First-principles data

1. Ag₂CuSbSe₄ [I-4, #82]: HSE06 with spin-orbit coupling E_inv (HSE06, negative for inverted bands) 0.22 eV